DFT (r2SCAN) predicts that SrGaSn (P6_3/mmc, hexagonal) has an rms atomic displacement of strontium per Cartesian direction at 0 K of 0.046 Å, an rms atomic displacement of gallium per Cartesian direction at 0 K of 0.048 Å and an rms atomic displacement of tin per Cartesian direction at 0 K of 0.040 Å.
r2SCAN+rVV10 predicts that CsAgBr2 (P4/nmm, tetragonal) has an rms atomic displacement of cesium per Cartesian direction at 0 K of 0.054 Å, an rms atomic displacement of silver per Cartesian direction at 0 K of 0.054 Å and an rms atomic displacement of bromine per Cartesian direction at 0 K of 0.060 Å.
r2SCAN+rVV10 predicts that Al2SiTe (I-42d) has an rms atomic displacement of aluminum per Cartesian direction at 0 K of 0.056 Å, an rms atomic displacement of silicon per Cartesian direction at 0 K of 0.053 Å and an rms atomic displacement of tellurium per Cartesian direction at 0 K of 0.039 Å.
DFT (r2SCAN) predicts that Ba2MgB6O12 (R-3) has an rms atomic displacement of barium per Cartesian direction at 0 K of 0.037 Å, an rms atomic displacement of magnesium per Cartesian direction at 0 K of 0.052 Å, an rms atomic displacement of boron per Cartesian direction at 0 K of 0.055 Å and an rms atomic displacement of oxygen per Cartesian direction at 0 K of 0.060 Å.
DFT (r2SCAN) gives TiSe (Pnma, orthorhombic) an rms atomic displacement of titanium per Cartesian direction at 0 K of 0.043 Å and an rms atomic displacement of selenium per Cartesian direction at 0 K of 0.038 Å.
DFT (r2SCAN) predicts that YCrOTe2 (C2/m, monoclinic) has an rms atomic displacement of yttrium per Cartesian direction at 0 K of 0.040 Å, an rms atomic displacement of chromium per Cartesian direction at 0 K of 0.044 Å, an rms atomic displacement of oxygen per Cartesian direction at 0 K of 0.056 Å and an rms atomic displacement of tellurium per Cartesian direction at 0 K of 0.038 Å.
DFT (r2SCAN) predicts that CuInF6 (R-3, rhombohedral) has an rms atomic displacement of copper per Cartesian direction at 0 K of 0.038 Å, an rms atomic displacement of indium per Cartesian direction at 0 K of 0.036 Å and an rms atomic displacement of fluorine per Cartesian direction at 0 K of 0.063 Å.
DFT (r2SCAN) predicts that ErNbO4 (C2/c) has an rms atomic displacement of erbium per Cartesian direction at 0 K of 0.030 Å, an rms atomic displacement of niobium per Cartesian direction at 0 K of 0.032 Å and an rms atomic displacement of oxygen per Cartesian direction at 0 K of 0.055 Å.
DFT (r2SCAN) predicts that HoMoB4 (Pbam, orthorhombic) has an rms atomic displacement of holmium per Cartesian direction at 0 K of 0.028 Å, an rms atomic displacement of molybdenum per Cartesian direction at 0 K of 0.028 Å and an rms atomic displacement of boron per Cartesian direction at 0 K of 0.053 Å.
DFT (r2SCAN) gives InPO4·H2O (P-1, triclinic) an rms atomic displacement of indium per Cartesian direction at 0 K of 0.034 Å, an rms atomic displacement of hydrogen per Cartesian direction at 0 K of 0.139 Å, an rms atomic displacement of phosphorus per Cartesian direction at 0 K of 0.040 Å and an rms atomic displacement of oxygen per Cartesian direction at 0 K of 0.061 Å.
DFT (r2SCAN) gives CaTeO3 (P2_1, monoclinic) an rms atomic displacement of calcium per Cartesian direction at 0 K of 0.050 Å, an rms atomic displacement of tellurium per Cartesian direction at 0 K of 0.038 Å and an rms atomic displacement of oxygen per Cartesian direction at 0 K of 0.066 Å.
DFT (r2SCAN) gives chalcopyrite CuAlS2 (I-42d) an rms atomic displacement of copper per Cartesian direction at 0 K of 0.053 Å, an rms atomic displacement of aluminum per Cartesian direction at 0 K of 0.051 Å and an rms atomic displacement of sulfur per Cartesian direction at 0 K of 0.049 Å.